Calculations on the recoil ejection of SiO from the surface of initially bare β-Si3N4(10-10), then modified (2 N replaced by 3 O: 3.0 per nm²) (kick along the outward normal to the group SiO as a whole with ligands that it shared with its neighbours, which has 1 Si-N, 2 Si-O and 1 O-Si bonds to the surface and whose Si lies 1.04 Å below the highest atom, 1.32 nm² cell at 0 K) with r2SCAN molecular dynamics (remark: not checked against measurements) yield an estimated outward translational kinetic energy of emitted SiO far from the surface, given a recoil of 20.83 eV of 0.32 eV and an estimated outward translational kinetic energy of emitted SiO far from the surface, given a recoil of 21.98 eV of 1.00 eV.